Calculated properties

According to DFT-r2SCAN, HfCu (space group P4/nmm) has an average interband dielectric loss factor ε″ over the 800–2500 nm band of 15.

According to DFT-r2SCAN, Hf3Rh4 (space group R-3) has an average interband dielectric loss factor ε″ over the 800–2500 nm band of 40.

According to r²SCAN+rVV10, Y₂SbS (space group R3̄m) has an average interband dielectric loss factor ε″ over the 800–2500 nm band of 10.

According to DFT-r2SCAN, V₄C (space group I4₁/amd) has an average interband dielectric loss factor ε″ over the 800–2500 nm band of 46.

At the DFT-r2SCAN level, Sc₂N (space group P6₃mc) shows an average interband dielectric loss factor ε″ over the 800–2500 nm band of 25.

At the DFT-r2SCAN level, Y₂Pt₃ZnGe₄ (space group P4̄m2) shows an average interband dielectric loss factor ε″ over the 800–2500 nm band of 28.

At the DFT-r2SCAN level, Y₃Ga₄ (space group Cmcm) shows an average interband dielectric loss factor ε″ over the 800–2500 nm band of 42.

At the DFT-r2SCAN level, Sc3AuN (space group Imma) shows an average interband dielectric loss factor ε″ over the 800–2500 nm band of 15.

According to DFT-r2SCAN, PrRh₂B₂C (space group I4/mmm) has an average interband dielectric loss factor ε″ over the 800–2500 nm band of 22.

At the DFT-r2SCAN level, TiMn₂Ga₄ (space group I4/mmm) shows an average interband dielectric loss factor ε″ over the 800–2500 nm band of 30.

At the r²SCAN+rVV10 level, Y₄GeSb₂Te (space group P2/m) shows an average interband dielectric loss factor ε″ over the 800–2500 nm band of 12.

At the DFT-r2SCAN level, YNi6Ge4 (space group P-6m2) shows an average interband dielectric loss factor ε″ over the 800–2500 nm band of 35.